monoclinic Sr₃CuIrO₆ (strontium copper iridium oxide) [C2/c], (110) surface plane, top layer SrO, then O, from the bulk band edges | r²SCAN | EA: 3.0 eV
Ag2InGaSe4 [I-4], (110) surface, ending in AgGaSe2 over Se, from the bulk band edges | r2SCAN+rVV10 | EA: 5.1 eV
orthorhombic Fe₂O₃ (iron oxide) [Pna2₁], (010) surface plane, top layer O, then a half layer of O and Fe, from the bulk band edges | HSE | EA: 4.6 eV [observed: Fe2O3 (α, R-3c): electron affinity = 4.5 eV]
dolomite CaMg(CO3)2 [R-3], (10-14) surface, ending in O over O and CaMgC2O2, from the bulk band edges | HSE | EA: 0.7 eV